DFT results

compound  symmetry  system  theory  remark  highest Γ-point phonon frequency [cm^-1]
WYN3  R3c  -3% uniaxial strain along [11-20]  DFT (PBEsol)  without LO-TO splitting  981
Ag2ZnSiS4  Pc  -2% uniaxial strain along [001]  DFT (PBEsol)  without LO-TO splitting  511
ordered SiS0.5Te1.5  Cm  -  r2SCAN+D3(BJ)  without LO-TO splitting  522
chromium(VI) fluoride (CrF6)  R-3  at 1 GPa  vdW-DF3-opt2  without LO-TO splitting  702
CoRuTa  P63/mmc  -  HSE06 hybrid DFT  without LO-TO splitting  285
Zr3TaC2N2  P-6m2  -  DFT (PBEsol)  without LO-TO splitting  702
AgAlTe2  I-42d  +0.8% uniaxial strain along [110]  DFT (PBEsol)  without LO-TO splitting  309
HgMn3Te4  Pm  -  r2SCAN meta-GGA  not the ground state; without LO-TO splitting  187
V2O  P-3m1  on the lattice of Ti2O  PET-MAD-S 1.6 (machine-learned potential)  without LO-TO splitting  383
Ga2HfMg  P4/mmm  -  DFT-LDA  without LO-TO splitting  304
BaCaIn2AsP  C2/m  -  DFT (PBEsol)  without LO-TO splitting  283
NbLuMg2O6  R3  -  r2SCAN meta-GGA  without LO-TO splitting  751
Sr4Te3  R-3m  at 1 GPa  r2SCAN meta-GGA  without LO-TO splitting  156
hydrogen fluoride (HF)  Cmc21  at 1 GPa  HSE06+D3  without LO-TO splitting  3230
Sn2Mg2Se3Te  Cm  -  DFT (PBEsol)  without LO-TO splitting  235
ZnAuTi2  I4/mmm  -  HSE06 hybrid DFT  without LO-TO splitting  273
CsK2BiF6  R3  -  r2SCAN meta-GGA  without LO-TO splitting  423
NiAs-type ScTe  P63/mmc  -1.5% uniaxial strain along [11-20]  r2SCAN meta-GGA  without LO-TO splitting  215
Be3CdSeTe3  R3m  at 2 GPa  DFT (PBEsol)  without LO-TO splitting  548
YZrZn4  F-43m  -  r2SCAN meta-GGA  without LO-TO splitting  233
SnMgLi2S4  P2/m  -  DFT (PBEsol)  without LO-TO splitting  356
TlRb4F5  I4  -  PET-MAD-S 1.6 (machine-learned potential)  without LO-TO splitting  215
NiPt2W  I4/mmm  -  EAM (force field)  without LO-TO splitting  205
Hg2STe  P-4m2  -  r2SCAN meta-GGA  without LO-TO splitting  207